| formula | symmetry | system | theory | remark | result |
|---|---|---|---|---|---|
| tetragonal InNi3Y2Ge4 | P-4m2, #115 | - | PBEsol | - | density of states within about 0.4 eV of the Fermi level 0.375 states/eV per atom |
| monoclinic Ni3Pt2Co2 | C2/m, #12 | - | PET-OMat-S (machine-learned potential) | without LO-TO splitting | highest zone-center phonon frequency 242 cm-1 |
| orthorhombic CuLa2SbS5 | Ima2, #46 | Hg_{Sb} defect, 1-in-4 replacement | r2SCAN | - | lattice constant a 13.30 Å; lattice constant b 7.549 Å; lattice constant c 7.761 Å; mean distance from the doped site to its 4 nearest neighbours 2.709 Å; change in volume per atom -0.048 % |
| (110) orthorhombic ZnHgSSe surface | P222_1, #17 | 12.2 Å slab | WC | - | electron affinity 4.6 eV |